Simulation summary

Within DD-PBE0 on HSE06 geometries, a pair made of a Sc-on-Ga substitution and a Mn-on-Ga substitution in GaN (charge +1, spin 3/2, about Cs symmetry, nucleus: Ga with 4 N at 1.93 to 1.98 Å, 3.25 Å from the atom with the most spin, mean of 2 alike) (remark: the isotropic part lacks core polarization) is found to have a gallium-69 contact hyperfine constant of 11.1 MHz and a Ga-69 dipolar hyperfine constant A_dip (A∥ = A_iso + 2A_dip) of 0.67 MHz.